With TASK, we obtain for Cl6PtS2 (P-1) (at 1 GPa) (remark: doubtful) a directionally averaged hole effective mass (harmonic mean) of 2.413 m_0.